DFT results

At the r²SCAN+rVV10//rev-vdW-DF2 level, SiCl2I2* → SiClI2* + Cl* on the Si-terminated CoSi2(111) surface (remark: not checked against measurements) shows a reaction energy for separately adsorbed reactants and products of -1.17 eV.

According to PBE0-D3(BJ)//ωB97X-D3(BJ), the gas-phase dissociative electron attachment e⁻ + Ge(vinyl)3 → Ge(vinyl)2 + C2H3⁻ (remark: not checked against measurements) has a thermodynamic energy threshold E_thr at 0 K of 1.84 eV.